First-principles data

## H transfer from NH<sub>3</sub>* to hfac* to form Hhfac* and NH<sub>2</sub>* on the Ir(111) surface, Hhfac: hexafluoroacetylacetone (enol), hfac: hexafluoroacetylacetonate
harmonic transition-state theory on rev-vdW-DF2 results
remark: this method missed its lab check on barriers; a lower minimum lies just before the saddle
log10 of the forward rate constant in site⁻¹ s⁻¹ at 200 °C and unit coverages: 4.5
log10 of the forward rate constant in site⁻¹ s⁻¹ at 300 °C and unit coverages: 5.8
log10 of the forward rate constant in site⁻¹ s⁻¹ at 400 °C and unit coverages: 6.7

## α-cristobalite SiO<sub>2</sub>(101) terminated by 4.9 non-geminal single silanol groups per nm², reaction O-HfCl3* + H2O + H2O → O-HfCl2(OH)* + HCl + H2O (co-reactant's ligand exchange; following O-H* + HfCl4 → O-HfCl3* + HCl; the grafted Hf is bonded to one O and one OH of the surface), 1.63 nm² cell
r2SCAN+rVV10 results
zero-point correction to the co-adsorption energy of both molecules before reaction: 0.24 eV
zero-point energy correction to the reaction energy from the separated reactants to the separated products: -0.06 eV

## grain-boundary Zn in bcc Mo, S3 (112)[1-10] symmetric tilt boundary, one solute atom per 0.73 nm²
r2SCAN meta-GGA results
remark: this method missed its lab check
impurity segregation energy from substitutional solution in bulk molybdenum, energetically most favourable site (negative if bound): -0.20 eV

## the reaction RuCp2* → Ru(Cp)* + (Cp)* on Ru(10-15)
r2SCAN+rVV10//rev-vdW-DF2 results
remark: this method puts whole depositions too far uphill
Δ<sub>r</sub>E for separately adsorbed species: -1.91 eV